Calculated properties

ScBiS2 (C2/c) was studied in PET-OMat-S (machine-learned potential), where its volume equals 25.0 Å³/atom.